Nb2CN [I41/amd, #141] by r2SCAN → density of states within about 0.2 eV of the Fermi energy 0.439 states/eV per atom
ordered Hf0.5Ti0.5S2 [P-3m1, #164], biaxial ε∥ = +2.4%, (0001) plane by LDA+U → calculated minimum direct band gap 0.518 eV
V4C2PS [P-6m2, #187] by r2SCAN → ab-plane electron-phonon resistivity at 300 K 34.89 micro-ohm cm, phonon-induced electrical resistivity in the c direction at 300 K 36.20 micro-ohm cm, electron-phonon coupling strength λ 0.560, 300 K electron mean free path 3.557 nm
Pt2Mo3Nb3 [R32, #155] by PBEsol → lowest optical phonon frequency at Γ (imaginary shown as negative) 77.53 cm-1
LaZn4Si3 [P4/mmm] by optB88-vdW → V/N 18.3 Å³/atom
ScZrInGa [P4mm] by r2SCAN → unit cell dimension a 3.096 angstrom, unit-cell edge length c 8.462 angstrom, volumetric mass density 6.568 g/cm^3, mean nearest-neighbour (NN) spacing 2.960 angstrom
ScSb2InO6 [R3, #146] by PBEsol → average high-frequency dielectric constant 4.906, zero-frequency electronic refractive index (directional average) 2.215, linear birefringence (e-ray index minus o-ray index) -0.109
MgPtPd2 [P4/mmm] by rVV10 → V/N 16.0 Å³/atom